molybdenum manganese aluminum arsenide MoMn3AlAs4 in Pm, monoclinic by r2SCAN+rVV10 → density ρ 6.51 g/cm3, energy relative to the most stable decomposition products 113 meV per atom, cohesion energy 3.94 eV atom⁻¹, density of states at the Fermi energy 0.34 per eV per atom
AgInO(AsO4) in P21/m, monoclinic by r2SCAN+rVV10 → magnetization M 0.00 μB per atom
zinc indium hafnium nitride ZnInHfN3 in P21, monoclinic by DFT (r2SCAN) → heat of formation -0.76 eV atom⁻¹
sodium lanthanum vanadium oxide NaLaV2O6 in Fm-3m, cubic by DFT (r2SCAN) → density ρ 5.46 g/cm3, energy relative to the most stable decomposition products 37 meV per atom, cohesion energy 6.04 eV atom⁻¹, density of states at the Fermi energy 0.22 per eV per atom
yttrium iron scandium oxide YFeSc2O6 in Pc, monoclinic by r2SCAN+U → magnetization M 0.00 μB per atom
Fe5Ir7 intermetallic in Cmmm, orthorhombic, (010) facet by DFT (r2SCAN) → vacuum work function 4.66 eV
zinc tin oxide ZnSnO in I4/mmm, tetragonal by r2SCAN+rVV10 → magnetization M 0.00 μB per atom
strontium beryllium carbide SrBeC in P63/mmc, hexagonal by a learned potential, on a structure that the potential relaxed and DFT didn't → V_MLIP (MLIP-relaxed geometry, not DFT-relaxed) 14.25 Å³ per atom, E_f (MLIP energy and geometry, not DFT-relaxed) 0.234 eV atom⁻¹, MLIP energy above competing phases (MLIP-relaxed structure, no DFT relaxation) 454 meV per atom